First-principles data

## In₄As₃P in P-43m, #215
r2SCAN+rVV10 results
density: 5.41 g/cm³
energy above competing phases: 3 meV/atom
cohesive energy: 3.27 eV/atom

## GaNiY in Pnma, #62
r2SCAN+rVV10 results
density: 6.83 g/cm³
energy above competing phases: -28 meV/atom
cohesive energy: 4.76 eV/atom
states at Fermi level: 0.59 per eV per atom

## Ce₂Te₃ in Pnma, #62
r2SCAN results
density: 6.50 g/cm³
energy above competing phases: -68 meV/atom
cohesive energy: 4.72 eV/atom

## ScSbO₃ in Pmmn, #59
r2SCAN results
density: 5.42 g/cm³
energy above competing phases: 309 meV/atom
cohesive energy: 5.34 eV/atom